DFT results

Formula; Symmetry; Theory; Remark; MAE (positive for easy axis) [meV/atom]; Magneto-crystalline anisotropy energy (MAE) per volume (positive values favour an easy axis) [MJ/m³]
FePd6Mn; P4/mmm; GGA-PBEsol; doubtful; 0.012; 0.140